Q: What does r2SCAN+rVV10 give for a rhombohedral NaTlO2(10-14)/cubic Ge(110) stack?
A: The work of separation is 1.70 J/m², the shortest distance across is 1.73 Å and the interface dipole is -0.969 eV.